First-principles data

[PBEsol] ScTiRuCo (space group P4mm): magnetic moment = 0.04 Bohr magnetons per atom